First-principles data

RPBE//rev-vdW-DF2 run on Langmuir–Hinshelwood step H₂* + I* → HI* + H* on N/Ti-terminated TiN(100) (remark: not checked against measurements) finished: ΔE of reaction with adsorbates at infinite separation = 1.84 eV
optB88-vdW//rev-vdW-DF2 run on dissociation of CH₃CHCHC* into CH₂CHCHC* and H* on the Si-terminated TiSi(210) surface (lattice parameters b < c < a) (remark: not checked against measurements) finished: ΔE of reaction with adsorbates at infinite separation = 0.43 eV